[PBEsol ΔSCF on r2SCAN+rVV10 geometries] amorphous HfO₂ surface at a coverage of 6.7 F atoms per nm², surface Hf atom (bonded to 7 O, and to Cl of the adsorbate; 3.8 Å below the adsorbate-free surface's top heavy atom) beside intact adsorbed BCl3, 0.84 nm⁻² coverage (remark: its lab check passed, but had no case like this; one small patch, and a learned potential made the glass; the surface is metastable, as it has a lower form; its calibration, in a metal, may not carry over; less sure for a transition metal in a compound): BE(Hf 4f7/2) relative to E_vac of the surface prior to adsorption (single-line experimental calibration) = 22.18 eV